First-principles data

* rhombohedral MoTlAsS (R3m): HSE06 theoretical E_g 0.00 eV
* orthorhombic AgVNO5 (Cmmm): r2SCAN+U+rVV10 D_calc 3.44 g/cm^3, ΔE vs. competing phases 134 meV/atom